First-principles data

Formula; Space group; System; Functional; Remark; Result
Zn; P63/mmc; (11-20) surface, 15.7 Å slab, relaxed in the 1×1 cell, cut between atomic planes 1.30 Å apart, on one of the slab's two faces, for the outermost Zn atom; DFT-r2SCAN; may depend on the slab's thickness; "outward relaxation relative to the bulk-terminated position -0.24 Å; minimum of 2 distinct lateral relaxations relative to the bulk site 1.14 Å; Δr∥ from the bulk site, the larger of its 2 distinct values 1.24 Å; Bader charge 0.01 e; shortest Zn-Zn distance, lower of its 2 distinct values 2.474 Å; nearest-neighbour Zn-Zn distance, larger of 2 distinct values 2.478 Å"
Ir; Fm-3m, no. 225; kink in the {100}-microfaceted close-packed step (A step) on the (111) surface, no reconstruction, (9 7 13) vicinal surface with 9.1 Å wide terraces and a kink-kink distance of 6.8 Å, average for 9-fold coordinated Ir atoms (neighbors within 3.25 Å); DFT-PBEsol; -; "outward displacement from the bulk position normal to the vicinal surface -0.07 Å; mean signed deviation of bond lengths from their bulk values -1.1 %; occupied d-band center relative to the Fermi level -3.24 eV"